Ca<sub>2</sub>ZrTiO<sub>6</sub> (I4/m)
functional: PBEsol
remark: doubtful
hole mass (harmonic mean over directions): 0.727 m_e

anatase TiO<sub>2</sub> (I4<sub>1</sub>/amd), +2.4% biaxial strain in the (001) plane, other dimensions held
functional: PBE
hole mass (harmonic mean over directions): 1.482 m_e
energy relative to the unstrained cell: 17.34 meV/atom
mean in-plane stress, positive in tension: 9.675 GPa
lab value: unstrained TiO2 (anatase, I41/amd): hole mass = 0.8 m_e (298 K)

Al<sub>6</sub>PAs<sub>5</sub> (Pm), -4.5% biaxial strain in the (001) plane, other dimensions held
functional: r2SCAN
hole mass (harmonic mean over directions): 0.303 m_e
energy relative to the unstrained cell: 62.15 meV/atom
mean in-plane stress, positive in tension: -10.77 GPa

moissanite-6H (SiC), -0.5% uniaxial strain along [11-20]
functional: GFN1-xTB (tight binding)
hole mass (harmonic mean over directions): 0.887 m_e
energy relative to the unstrained cell: 0.310 meV/atom
uniaxial stress, positive in tension: -1.760 GPa
lab value: unstrained SiC (6H, P63mc): hole mass = 1 m_e

scheelite-type AgTcO<sub>4</sub>, +3% uniaxial strain along [001], other dimensions held
functional: PBEsol
hole mass (harmonic mean over directions): 2.235 m_e

K6NbVSe8 (R3)
functional: PBE
hole mass (harmonic mean over directions): 1.204 m_e

YAgSTe (Pmm2), +2% biaxial strain in the (001) plane, other dimensions held
functional: r2SCAN
hole mass (harmonic mean over directions): 0.653 m_e
energy relative to the unstrained cell: 7.676 meV/atom
mean in-plane stress, positive in tension: 2.346 GPa

GaSe, two-dimensional crystal
functional: SCAN
hole mass (harmonic mean over directions): 2.487 m_e

LiBaLaTeO<sub>6</sub> (F-43m), at 4 GPa
functional: PBEsol
remark: doubtful
hole mass (harmonic mean over directions): 1.196 m_e

ScBi<sub>2</sub>GaO<sub>6</sub> (R-3)
functional: r2SCAN
hole mass (harmonic mean over directions): 1.660 m_e

WO3 (Cmcm), +3.6% uniaxial strain along [001]
functional: TPSS
remark: doubtful
hole mass (harmonic mean over directions): 1.729 m_e

Sr<sub>2</sub>ZrTiO<sub>6</sub> (Pmm2), on the lattice of Ba2ZrTiO6
functional: PBE
remark: doubtful
hole mass (harmonic mean over directions): 1.603 m_e

SrCa<sub>2</sub>F<sub>6</sub> (I4/mmm), -1% biaxial strain in the (001) plane
functional: PBE
hole mass (harmonic mean over directions): 2.180 m_e
energy relative to the unstrained cell: 1.468 meV/atom
mean in-plane stress, positive in tension: -1.584 GPa

Rh2O3(II)-type Ga<sub>2</sub>O<sub>3</sub>
functional: PBE
remark: doubtful
hole mass (harmonic mean over directions): 2.339 m_e

wolframite NiWO<sub>4</sub>, +1.5% uniaxial strain along [001]
functional: PBEsol
remark: doubtful
hole mass (harmonic mean over directions): 1.614 m_e

HfZr3O8 (Amm2), -0.5% biaxial strain in the (010) plane
functional: PBE
remark: doubtful
hole mass (harmonic mean over directions): 1.522 m_e

La4LuSc3O12 (P-1), +1.5% shear strain between [010] and [100]
functional: PBE
hole mass (harmonic mean over directions): 1.082 m_e

ilmenite CdTiO<sub>3</sub>
functional: RPBE
remark: doubtful
hole mass (harmonic mean over directions): 1.657 m_e

SnZnO<sub>2</sub> (P2<sub>1</sub>/m)
functional: r2SCAN+rVV10
hole mass (harmonic mean over directions): 1.334 m_e

PbZnSeTe (R3m)
functional: PBE
hole mass (harmonic mean over directions): 0.589 m_e

Sc2GaN3 (P-3m1), +2.4% biaxial strain in the (0001) plane, other dimensions held
functional: LAK
hole mass (harmonic mean over directions): 0.673 m_e
energy relative to the unstrained cell: 20.89 meV/atom
mean in-plane stress, positive in tension: 12.20 GPa

InScO<sub>3</sub> (P6<sub>3</sub>/mmc), on the lattice of InGaO3
functional: PBE
remark: doubtful
hole mass (harmonic mean over directions): 1.296 m_e

Sr<sub>2</sub>HfTiO<sub>6</sub> (I4/m)
functional: PW91
remark: doubtful
hole mass (harmonic mean over directions): 1.973 m_e

TiSiO<sub>4</sub> (F-43m), at 2 GPa
functional: PBEsol
remark: doubtful
hole mass (harmonic mean over directions): 1.621 m_e